Calculated properties

Compound	Space group	Case	Method	WF [eV]
Ga2Ni4Ca (211)	P42/mnm	no spin	r²SCAN	3.81
SnGaTe (0001)	R-3m	-	r2SCAN+rVV10	4.37
Zr3V3C	Fd-3m	(100) surface	PBEsol	3.74
Ti3Ir8Ga	P4/mmm	(001) surface	r²SCAN	3.88
AlY3H4 (103)	P4/mmm	-	r²SCAN	3.40
Cs2SbBrCl5 (110)	I41/amd	-	r²SCAN	5.41
D88 Mn5Ge3 (11-22)	-	-	PBEsol	4.39
SnTl2S2 (001)	Fddd	-	PBEsol	3.70